DFT results

Within DFT (PBE), RbCaBr2I (space group #51) (-1.2% uniaxial strain along [001]) is found to have a longest distance from Rb to its first shell of neighbours of 4.259 Å and a mean transverse strain of 0.380 %.